With r²SCAN+rVV10, with independent particles, we obtain for tetragonal GaSnBi intermetallic [I4mm, No. 107] a k_film(193 nm) of 2.09, an index of refraction of the film at 193 nm of 0.31 and a thickness needed to block 193 nm light to OD 3 of 57 nm.
With r²SCAN, with independent particles, we obtain for orthorhombic PrPd₂Ga intermetallic [Pnma, No. 62] a k_film(193 nm) of 1.72, an index of refraction of the film at 193 nm of 1.29 and a thickness needed to block 193 nm light to OD 3 of 64 nm.
Calculations on orthorhombic TiPt₂ intermetallic [Immm, No. 71] with r²SCAN, with independent particles yield a k_film(193 nm) of 2.10 and an index of refraction of the film at 193 nm of 1.27.
Calculations on L12 ZrAl₃ with r²SCAN, with independent particles yield a k_film(193 nm) of 2.85, an index of refraction of the film at 193 nm of 1.15 and a thickness needed to block 193 nm light to OD 3 of 39 nm.
Calculations on orthorhombic praseodymium gallium silicide (PrGaSi) [Cmcm, No. 63] with r²SCAN, with independent particles yield a k_film(193 nm) of 2.09, an index of refraction of the film at 193 nm of 1.16 and a thickness needed to block 193 nm light to OD 3 of 53 nm.
Calculations on rhombohedral V₇Mo intermetallic [R-3m, No. 166] with r²SCAN, with independent particles yield a k_film(193 nm) of 2.37, an index of refraction of the film at 193 nm of 0.69 and a thickness needed to block 193 nm light to OD 3 of 48 nm.
Calculations on NaCd2Bi2 [P4/nmm] with r²SCAN+rVV10, with independent particles yield a k_film(193 nm) of 1.87 and an index of refraction of the film at 193 nm of 0.56.
Calculations on Pr3Ni4Ga2 [C2/m] with r²SCAN, with independent particles yield a k_film(193 nm) of 1.90, an index of refraction of the film at 193 nm of 1.37 and a thickness needed to block 193 nm light to OD 3 of 58 nm.
With r²SCAN, with independent particles, we obtain for cubic FeIr₇ intermetallic [Fm-3m, No. 225] a k_film(193 nm) of 1.99, an index of refraction of the film at 193 nm of 1.03 and a thickness needed to block 193 nm light to OD 3 of 57 nm.
Calculations on tetragonal scandium zirconium oxide (Sc₃ZrO) [P4/mmm, No. 123] with r²SCAN, with independent particles yield a k_film(193 nm) of 1.53 and an index of refraction of the film at 193 nm of 1.13.
Calculations on Sc2SiTe [R-3m] with r²SCAN, with independent particles yield a k_film(193 nm) of 1.82 and an index of refraction of the film at 193 nm of 1.61.
With r²SCAN, with independent particles, we obtain for orthorhombic Ba₃Ag₃In intermetallic [Cmcm, No. 63] a k_film(193 nm) of 1.32 and an index of refraction of the film at 193 nm of 0.89.
With r²SCAN, with independent particles, we obtain for YAuPb [F-43m] a k_film(193 nm) of 1.61, an index of refraction of the film at 193 nm of 1.01 and a thickness needed to block 193 nm light to OD 3 of 70 nm.
With r²SCAN, with independent particles, we obtain for A15 V₃Ge a k_film(193 nm) of 2.14, an index of refraction of the film at 193 nm of 1.81 and a thickness needed to block 193 nm light to OD 3 of 50 nm.
With r²SCAN+rVV10 with the gap of HSE06, with independent particles, we obtain for orthorhombic cesium dysprosium cadmium telluride (CsDyCdTe₃) [Cmcm, No. 63] a k_film(193 nm) of 2.07 and an index of refraction of the film at 193 nm of 1.86.
Calculations on Sr2CuFeO3S [P4/nmm] with r²SCAN with the gap of HSE06, with independent particles yield a k_film(193 nm) of 0.87, an index of refraction of the film at 193 nm of 2.11 and a thickness needed to block 193 nm light to OD 3 of 121 nm.
Calculations on Mn2Pd4GaSb [P4/mmm] with r²SCAN, with independent particles yield a k_film(193 nm) of 1.83, an index of refraction of the film at 193 nm of 1.75 and a thickness needed to block 193 nm light to OD 3 of 59 nm.
With r²SCAN, with independent particles, we obtain for monoclinic yttrium arsenide (Y₆As₅) [C2/m, No. 12] a k_film(193 nm) of 1.98 and an index of refraction of the film at 193 nm of 1.73.
With r²SCAN, with independent particles, we obtain for tetragonal gadolinium tin telluride (GdSnTe) [P4/nmm, No. 129] a k_film(193 nm) of 2.18 and an index of refraction of the film at 193 nm of 1.41.
With r²SCAN, with independent particles, we obtain for hexagonal Ca₅Bi₃ intermetallic [P6₃/mcm, No. 193] a k_film(193 nm) of 1.73 and an index of refraction of the film at 193 nm of 0.95.
Calculations on CoAl3O6 [R3] with r²SCAN with the gap of HSE06, with independent particles yield a k_film(193 nm) of 0.48 and an index of refraction of the film at 193 nm of 2.83.
With r²SCAN+rVV10, with independent particles, we obtain for trigonal neodymium bismuth selenide (Nd₃Bi₂Se) [P-3m1, No. 164] a k_film(193 nm) of 2.16 and an index of refraction of the film at 193 nm of 1.64.
Calculations on rhombohedral As₈S₃ [R-3m, No. 166] with r²SCAN+D4, with independent particles yield a k_film(193 nm) of 2.25 and an index of refraction of the film at 193 nm of 0.96.
Calculations on ZrGe2 [Cmcm] with r²SCAN, with independent particles yield a k_film(193 nm) of 2.87, an index of refraction of the film at 193 nm of 1.34 and a thickness needed to block 193 nm light to OD 3 of 38 nm.
Calculations on orthorhombic Fe₅Ir intermetallic [Cmmm, No. 65] with r²SCAN, with independent particles yield a k_film(193 nm) of 1.97 and an index of refraction of the film at 193 nm of 1.14.
Calculations on NdCd12 [I4/mmm] with r²SCAN, with independent particles yield a k_film(193 nm) of 1.58 and an index of refraction of the film at 193 nm of 0.26.
With r²SCAN, with independent particles, we obtain for monoclinic holmium rhenium carbide (Ho₂Re₂C₃) [C2/m, No. 12] a k_film(193 nm) of 2.07, an index of refraction of the film at 193 nm of 1.97 and a thickness needed to block 193 nm light to OD 3 of 51 nm.
Calculations on rhombohedral CdInAsS [R3m, No. 160] with r²SCAN with the gap of HSE06, with independent particles yield a k_film(193 nm) of 1.92 and an index of refraction of the film at 193 nm of 1.97.
Calculations on tetragonal yttrium iron silicide (YFe₅Si₃) [P4/mmm, No. 123] with r²SCAN, with independent particles yield a k_film(193 nm) of 1.87, an index of refraction of the film at 193 nm of 1.98 and a thickness needed to block 193 nm light to OD 3 of 57 nm.
Calculations on orthorhombic yttrium iridium oxide (Y₃IrO₇) [Cmcm, No. 63] with r²SCAN with the gap of HSE06, with independent particles yield a k_film(193 nm) of 0.43 and an index of refraction of the film at 193 nm of 2.39.
With r²SCAN, with independent particles, we obtain for trigonal barium nickel osmium oxide (BaNiOsO₆) [P312, No. 149] a k_film(193 nm) of 0.25 and an index of refraction of the film at 193 nm of 1.72.
With r²SCAN+U with the gap of HSE06, with independent particles, we obtain for popovite (Cu₅O₂(AsO₄)₂) a k_film(193 nm) of 0.48 and an index of refraction of the film at 193 nm of 1.97.